DFT results

ScLaO3 [R3c] by r2SCAN meta-GGA (remark: doubtful: the cell and its end members may not have kept one structure) -> energy of mixing from La2O3 and Sc2O3 in the R-3c structure -81.06 meV/atom